compound & symmetry & system & functional & calculated widest gap near the Fermi level [eV] & calculated gap between filled and empty levels [eV] \\
\hline
In3GaSe4 & P3m1 & neutral Se vacancy (site 3 of 4), periodic cell with 32 atoms & PBE+D3(BJ) & 0.404 & 0.404 \\
Pb6Zn2S3Se5 & Pm & neutral Se-on-S antisite defect (next to 3 Zn), periodic cell with 32 atoms & HSE06@PBE & 1.096 & 1.096 \\
K3NbO8 & I-42m & neutral K vacancy (12-fold site), periodic cell with 24 atoms & r2SCAN+D3(BJ) & 3.043 & 0.000 \\
In2Ga2AlAs5 & Cm & - & PBE0 & 1.190 & 1.190 \\
CsRbSnI6 & F-43m & - & HSE06+D3(BJ) & 2.040 & 0.700 \\
alpha-LiH2N & I-4 & neutral N vacancy, 32-atom cell & r2SCAN & 2.910 & 0.905 \\
Al3InSb4 & P-43m & Ge substituting for Sb, 6.25% Ge & mBJ & 1.302 & 0.000 \\
CdZnAl4O8 & F-43m & - & PBE0@PBE & 5.752 & 5.752 \\